Calculated properties

| formula | space group | functional | mean atomic volume [Å³/atom] |
|---|---|---|---|
| CaZnBiF | P4/nmm, no. 129 | PET-MAD-S 1.6 (machine-learned potential) | 21 |